[ωB97M-V/SMD//B3LYP-D4] aqueous cleavage of the Si-O bond of SiF3-OSiH3 (a cluster model of SiO2) by water (helped by acetic acid), with 3 extra explicit water molecules and 1 M etchant, via an associative route (remark: this method missed its lab check): Eel(TS4, Si–O cleavage) − Eel(separated reactants) = -35.5 kJ/mol, ΔE_elec of the product complex vs. separated reactants = -42.0 kJ/mol
[ωB97M-V/SMD//B3LYP-D4] hydrolytic cleavage of the Ge–O bond in a Ge(OH)F2-OSiH3 cluster representing the oxide of SiGe in water, pure water, 3 explicit water molecules added, via the associative pathway (remark: this method missed its lab check): TS4 electronic energy for the H-transfer step referenced to the reactants at infinite separation = -43.4 kJ/mol, E_rel of intermediate 4 (adduct, electronic energy, zero at isolated reactants) = -54.1 kJ/mol, ΔE_elec of TS5 (Ge-O bond rupture) relative to infinitely separated reactants = -43.8 kJ/mol, ΔE_elec of the product complex vs. separated reactants = -60.3 kJ/mol